First-principles data

Compound & Case & Theory & Remark & Result \\
\hline
one Si atom on free-standing pristine graphene & at the transition state for passing through & HSE06-D3(BJ) on r2SCAN+rVV10 geometries & bonds of the sheet break open & largest absolute site moment pointing against the main moment, in its PAW sphere 0.19 μ_B; largest local magnetic moment (magnitude, within the PAW sphere) 0.36 μ_B \\
one He atom on unsupported pristine monolayer MoSe$_2$ in the 1H phase & at its minimum within the opening & HSE06-D3(BJ) on r2SCAN+rVV10 geometries & - & largest absolute site moment pointing against the main moment, in its PAW sphere 0.88 μ_B; largest local magnetic moment (magnitude, within the PAW sphere) 0.88 μ_B; calculated Γ–Γ electronic gap with 81 membrane atoms per supercell 1.56 eV \\